Simulation summary

At the r2SCAN level, Rb2Na4Ag2SO3 (Pm) shows an ε(0) of 9.5.
At the r2SCAN+D3(BJ)-ATM level, MgBaBO3F (P-6) shows an ε(0) of 8.2.
According to PBEsol, AlGa2B2N5 (Cm) has an ε(0) of 10.3.
At the r2SCAN level, SnScIO6 (P312) (remark: doubtful: two programs disagree under PBEsol) shows an ε(0) of 60.9.